Simulation summary

When a single Co adatom on Al(111) with Ge in a quarter of its top layer is calculated with r²SCAN+rVV10 (remark: the adatom is metastable, as it's lower once it enters or rearranges the surface; functionals disagree on its spin; the added element's arrangement is assumed), the distance to the nearest Ge atom (at its lowest site) is 2.27 Å, the height above the clean surface's outermost atom (at its lowest site) is 1.36 Å and the magnitude of its Hirshfeld spin moment (at its lowest site) is 1.68 μB.